Calculated properties

W (Im-3m), shear displacement of 1/2[1-11] across the (110) slip plane, εzz = +3% (z ∥ plane normal), enthalpy at the corresponding fixed σzz by PBEsol on r2SCAN geometries (remark: not checked against measurements) → unstable SFE with out-of-plane relaxation only 1536 mJ/m²
GaN (P63mc), slip by 1/3[-12-10] on (10-10), between atomic planes 1.86 Å apart, under 3% tensile strain along the plane's normal, counting the work against that constant stress by PBEsol on r2SCAN geometries (remark: not checked against measurements) → unstable SFE with out-of-plane relaxation only 2178 mJ/m²
ZnTe (F-43m), shear displacement of 1/2[1-10] across the (111) slip plane, shuffle-set slip, in-plane biaxial strain of −2% (negative = compressive) by PBEsol on r2SCAN geometries (remark: not checked against measurements) → unstable SFE with out-of-plane relaxation only 687 mJ/m²
Hf (P63/mmc), shear displacement of 1/3[1-100] across the (0001) slip plane, biaxially compressed by 2% in the plane by LDA on r2SCAN geometries (remark: not checked against measurements) → unstable SFE with out-of-plane relaxation only 374 mJ/m², generalised stacking fault energy at complete slip, with relaxation restricted to the normal direction 317 mJ/m²
GaAs (P63mc), shear displacement of 1/3[2-1-10] across the (0001) slip plane, slip between the widely spaced atomic planes (shuffle) by HSE06 on r2SCAN geometries (remark: not checked against measurements; the cell has little or no gap) → unstable SFE with out-of-plane relaxation only 1363 mJ/m²
Ga2O3 (R-3c), shear displacement of 1/3[01-1-1] across the (01-12) slip plane, d = 1.43 Å between the atomic planes on either side of the cut by PBEsol on r2SCAN geometries (remark: not checked against measurements) → unstable SFE with out-of-plane relaxation only 3298 mJ/m²
NbAs (I41md), shear displacement by [1-10] across the (001) plane, d = 1.97 Å between the atomic planes on either side of the cut by DFT-r2SCAN (remark: not checked against measurements) → unstable SFE with out-of-plane relaxation only 1512 mJ/m², normalised shear displacement at the peak of the γ-line, out-of-plane relaxation only 0.25, ideal shear strength (atoms relaxed only normal to the slip plane) 19.61 GPa
TiSi2 (P6222), shear displacement of 1/3[11-20] across the (0001) slip plane, d = 2.19 Å between the atomic planes on either side of the cut by DFT-r2SCAN (remark: not checked against measurements) → unstable stacking energy, atoms relaxed laterally as well as along the fault normal 1327 mJ/m², fractional slip displacement at the energy maximum, with lateral as well as normal relaxation 0.28
Cu3Au (Pm-3m), shear displacement of 1/6[11-2] across the (111) slip plane, interplanar spacing at the slip plane 2.12 Å, 2% biaxial tensile strain in the slip plane by DFT-r2SCAN (remark: not checked against measurements) → unstable SFE with out-of-plane relaxation only 221 mJ/m², normalised shear displacement at the peak of the γ-line, out-of-plane relaxation only 0.6, ideal shear strength (atoms relaxed only normal to the slip plane) 3.67 GPa, generalised stacking fault energy at complete slip, with relaxation restricted to the normal direction 189 mJ/m²
Ta (Im-3m), shear displacement of 1/2[1-11] across the (110) slip plane by RPBE on r2SCAN geometries (remark: not checked against measurements) → unstable SFE with out-of-plane relaxation only 695 mJ/m²
TaC (Fm-3m), shear displacement of 1/2[110] across the (001) slip plane by DFT-r2SCAN (remark: not checked against measurements) → unstable SFE with out-of-plane relaxation only 2476 mJ/m², normalised shear displacement at the peak of the γ-line, out-of-plane relaxation only 0.5, ideal shear strength (atoms relaxed only normal to the slip plane) 31.90 GPa
CdTe (F-43m), shear displacement of 1/2[1-10] across the (111) slip plane, shuffle-set slip, 2×10²⁰ valence-band holes per cubic centimeter by HSE06 on r2SCAN geometries (remark: not checked against measurements) → unstable SFE with out-of-plane relaxation only 503 mJ/m²
WSi2 (I4/mmm), shear displacement of 1/2[1-11] across the (110) slip plane, 2.34 Å between the planes across the cut, 3% out-of-plane tensile strain, constant-stress enthalpy including the work term of the normal load by RPBE on r2SCAN geometries (remark: not checked against measurements) → unstable SFE with out-of-plane relaxation only 1660 mJ/m²
AlAs (F-43m), shear displacement of 1/6[11-2] across the (111) slip plane, glide set, 3% compressive strain normal to the slip plane, including the work done against the constant normal stress by HSE06 on r2SCAN geometries (remark: not checked against measurements) → unstable SFE with out-of-plane relaxation only 1478 mJ/m², generalised stacking fault energy at complete slip, with relaxation restricted to the normal direction 33.8 mJ/m²
BAs (F-43m), shear displacement of 1/2[1-10] across the (111) slip plane, shuffle-set slip, 10×10²⁰ valence-band holes per cubic centimeter by DFT-r2SCAN (remark: not checked against measurements) → unstable SFE with out-of-plane relaxation only 3072 mJ/m², normalised shear displacement at the peak of the γ-line, out-of-plane relaxation only 0.5, ideal shear strength (atoms relaxed only normal to the slip plane) 31.67 GPa
MgO (Fm-3m), slip by 1/2[1-10] on (110), under 3% tensile strain along the plane's normal, counting the work against that constant stress by DFT-r2SCAN (remark: not checked against measurements) → unstable SFE with out-of-plane relaxation only 791 mJ/m², normalised shear displacement at the peak of the γ-line, out-of-plane relaxation only 0.5, ideal shear strength (atoms relaxed only normal to the slip plane) 10.98 GPa
SiC (F-43m), shear displacement of 1/2[1-10] across the (111) slip plane, shuffle-set slip, 10×10²⁰ conduction electrons per cubic centimeter by DFT-r2SCAN (remark: not checked against measurements) → unstable stacking energy, atoms relaxed laterally as well as along the fault normal 3757 mJ/m², fractional slip displacement at the energy maximum, with lateral as well as normal relaxation 0.5
AlSb (F-43m), slip by 1/2[110] on (001), between atomic planes 1.54 Å apart by PBEsol on r2SCAN geometries (remark: not checked against measurements) → unstable SFE with out-of-plane relaxation only 1461 mJ/m²
InAs (F-43m), shear displacement of 1/2[1-10] across the (111) slip plane, shuffle-set slip, 2×10²⁰ valence-band holes per cubic centimeter by PBEsol on r2SCAN geometries (remark: not checked against measurements) → unstable stacking energy, atoms relaxed laterally as well as along the fault normal 660 mJ/m²
Au (Fm-3m), shear displacement of 1/6[11-2] across the (111) slip plane, normal strain of −3% across the plane (negative = compressive), σ⊥ held at the resulting value and its work included by DFT-r2SCAN (remark: not checked against measurements) → unstable SFE with out-of-plane relaxation only 138 mJ/m², normalised shear displacement at the peak of the γ-line, out-of-plane relaxation only 0.55, ideal shear strength (atoms relaxed only normal to the slip plane) 2.41 GPa, generalised stacking fault energy at complete slip, with relaxation restricted to the normal direction 62.9 mJ/m²
Si (Fd-3m), shear displacement of 1/6[11-2] across the (111) slip plane, glide set, p = 2×10²⁰ cm⁻³ by LDA on r2SCAN geometries (remark: not checked against measurements) → unstable SFE with out-of-plane relaxation only 1735 mJ/m², generalised stacking fault energy at complete slip, with relaxation restricted to the normal direction 32.2 mJ/m²
HfN (Fm-3m), shear displacement of 1/6[-1-12] across the (111) slip plane by DFT-r2SCAN (remark: not checked against measurements) → unstable SFE with out-of-plane relaxation only 1440 mJ/m², normalised shear displacement at the peak of the γ-line, out-of-plane relaxation only 0.55, ideal shear strength (atoms relaxed only normal to the slip plane) 24.19 GPa, generalised stacking fault energy at complete slip, with relaxation restricted to the normal direction 876 mJ/m²
C (Fd-3m), shear displacement of 1/2[1-10] across the (111) slip plane, slip between the widely spaced atomic planes (shuffle) by HSE06 on r2SCAN geometries (remark: not checked against measurements) → unstable SFE with out-of-plane relaxation only 10067 mJ/m²
CdS (P63mc), shear displacement of 1/3[-12-10] across the (10-10) slip plane, d = 2.40 Å between the atomic planes on either side of the cut by LDA on r2SCAN geometries (remark: not checked against measurements) → unstable stacking energy, atoms relaxed laterally as well as along the fault normal 577 mJ/m²